Simulation summary

At the transition-state theory on ωB97M(2)//ωB97M-V level, the gas-phase reaction InH2(iPr) → InH + C3H8 (remark: not checked against measurements; a structure keeps a stray imaginary mode; a lower saddle may have been missed) shows a base-10 logarithm of the high-pressure limiting rate constant (in s⁻¹) at 200 °C of -12.5, a base-10 logarithm of the high-pressure limiting rate constant (in s⁻¹) at 300 °C of -8.0 and a base-10 logarithm of the high-pressure limiting rate constant (in s⁻¹) at 400 °C of -4.8.

According to r2SCAN ΔSCF on r2SCAN+rVV10 geometries, a C atom (bonded to 3 H and C; one of 2 alike) of intact adsorbed iPrOH on TaN(100) (cubic, clean, distorted) (surface concentration Γ = 0.65 nm⁻²) (remark: its lab check passed, but had no case like this; the thin slab distorts; the surface is metastable, as it has a lower form; the slab is probably too thin, so it may be 0.4 eV off; the hole is probably overscreened in this small cell) has a C 1s core-electron binding energy (CEBE) from EF on a scale anchored to one measured line of 286.35 eV.